rutile TiO2, clean (110) surface, ordered monolayer of the phosphonic acid C6H6F9O3P (R-PO(OH)2 → RPO3H* + H*, R = 1H,1H,2H,2H-perfluorohexyl, H* on a surface anion) by BEEF-vdW on rev-vdW-DF2 geometries (remark: not checked against measurements; sensitive to the slab's thickness; a small difference, which magnifies errors) → ΔE_rxn per additional molecule for a coverage change from 2.09 to 2.61 nm⁻² (exothermic if negative) -1.9 eV
pristine (10-10) face of GaN, ordered monolayer of the sulfonic acid C18H38O3S (R-SO3H → RSO3* + H*, R = octadecyl, H* on a surface anion) by r²SCAN+rVV10 on rev-vdW-DF2 geometries (remark: not checked against measurements; a small difference, which magnifies errors) → ΔE_rxn per additional molecule for a coverage change from 2.43 to 3.04 nm⁻² (exothermic if negative) -5.4 eV, ΔE_rxn per additional molecule for a coverage change from 3.04 to 4.06 nm⁻² (exothermic if negative) -4.7 eV
bare Ni(111), ordered monolayer of the phosphonic acid C18H39O3P (R-PO(OH)2 → RPO3H* + ½ H2, R = octadecyl) by optB88-vdW on rev-vdW-DF2 geometries (remark: not checked against measurements; a small difference, which magnifies errors) → ΔE_rxn per additional molecule for a coverage change from 3.21 to 3.85 nm⁻² (exothermic if negative) -3.2 eV, ΔE_rxn per additional molecule for a coverage change from 3.85 to 4.81 nm⁻² (exothermic if negative) -3.8 eV
bare Cu(100), ordered monolayer of the phosphonic acid C11H23O3P (R-PO(OH)2 → RPO3H* + ½ H2, R = undec-10-enyl) by optB88-vdW on rev-vdW-DF2 geometries (remark: not checked against measurements; a small difference, which magnifies errors) → ΔE_rxn per additional molecule for a coverage change from 3.94 to 4.51 nm⁻² (exothermic if negative) -3.7 eV
(110) face of bare tantalum, ordered monolayer of the phosphonic acid C11H26NO3P (R-PO(OH)2 → RPO3H* + ½ H2, R = 11-aminoundecyl) by rev-vdW-DF2 (remark: not checked against measurements; a small difference, which magnifies errors) → ΔE_rxn per additional molecule for a coverage change from 3.72 to 4.35 nm⁻² (exothermic if negative) -3.8 eV, ΔE_rxn per additional molecule for a coverage change from 4.35 to 5.21 nm⁻² (exothermic if negative) -3.6 eV